{"formula": "Cu₅InPbPt₅", "sg": "Pmm2", "case": "superlattice, 2/2 stacking", "xc": "DFT (r2SCAN)", "mean Cu–neighbor distance (12 nearest neighbors) [Å]": 2.718}
{"formula": "Cu₂MoNi₃Pd₂", "sg": "Pm", "case": "superlattice, 2/2 stacking", "xc": "DFT (r2SCAN)", "mean Cu–neighbor distance (12 nearest neighbors) [Å]": 2.570, "mean Pd–neighbor distance (12 nearest neighbors) [Å]": 2.641}
{"formula": "AgCuPd₃Sb", "sg": "Pmma", "case": "superlattice, 2/2 stacking", "xc": "DFT (r2SCAN)", "mean Cu–neighbor distance (12 nearest neighbors) [Å]": 2.774}
{"formula": "Ag₃Al₂Cu₃", "sg": "P2₁/m", "case": "superlattice, 2/2 stacking", "xc": "DFT (r2SCAN)", "mean Cu–neighbor distance (12 nearest neighbors) [Å]": 2.684, "mean Ag–neighbor distance (12 nearest neighbors) [Å]": 2.790}
{"formula": "Cu₅In₂Ir₅", "sg": "P2/c", "case": "superlattice, 2/2 stacking", "xc": "DFT (r2SCAN)", "mean Cu–neighbor distance (12 nearest neighbors) [Å]": 2.727, "mean Ir–neighbor distance (12 nearest neighbors) [Å]": 2.728}